(11-20)-oriented GeSiCSn surface (P3m1), film thickness 7.4 Å by GGA-PBEsol → electron affinity 4.34 eV
(100)-oriented BaHfTe3 surface (Pnma), film thickness 16.1 Å by GGA-PBE → ionization potential 5.11 eV